Simulation summary

| Compound | Symmetry | Case | Functional | Result |
|---|---|---|---|---|
| W3MoSe8 | P-6m2 | on the lattice of W3MoS8 | rev-vdW-DF2 | mean NN distance 2.509 Å; avg. NN distance at the Se site (3 neighbors) 2.509 Å |
| FeNiB₂ | Pmc2₁, no. 26 | +2.25% biaxial strain parallel to (001), zero out-of-plane strain | PBEsol | mean NN distance 1.984 Å; min. Ni–1NN distance 2.115 Å; largest Ni–ligand distance in the first coordination shell 2.177 Å |